With r2SCAN ΔSCF on r2SCAN+rVV10 geometries, we obtain for a surface Co atom (bonded to H and 9 Co, and to B of the adsorbate; level with the adsorbate-free surface's top heavy atom; one of 2 alike) beside reacted B2H6 (split into B2H5 (on Co) and H (on Co)) on uncovered (0001) face of cobalt (areal coverage of 1.19 per square nanometer) (remark: its lab check passed, but had no case like this; its calibration, in a metal, may not carry over; other products may be lower; about the mean of a spin-split line) a core-level Co 2p3/2 binding energy (from the Fermi level, calibrated to one measured line) of 778.43 eV.
Calculations on a surface Co atom (bonded to 7 Si, and to Cl of the adsorbate; 0.5 Å below the adsorbate-free surface's top heavy atom) beside reacted HfCl4 (split into Cl3Hf (on Co and Si) and Cl (on Co and Si)) on bare CoSi2(111), ending in a Si-Co-Si trilayer (coverage 0.91 per nm²) with RPBE ΔSCF on r2SCAN+rVV10 geometries (remark: its lab check passed, but had no case like this; its calibration, in a metal, may not carry over; other products may be lower) yield a core-level Co 2p3/2 binding energy (from the Fermi level, calibrated to one measured line) of 778.33 eV.